## tetragonal Na2Zn2AsSb [P4mm], neutral Zn_Na (9-fold site), 24-atom simulation cell, with respect to the elemental phases
DFT (PBE) results
remark: doubtful: it includes the strain energy of another functional's geometry
formation energy: 1.70 eV

## tetragonal BaSrHf2O6(100) slab [I-42m], d_slab = 8.8 Å
MACE-MPA-0 (machine-learned potential) results
specific surface energy: 1.20 J/m^2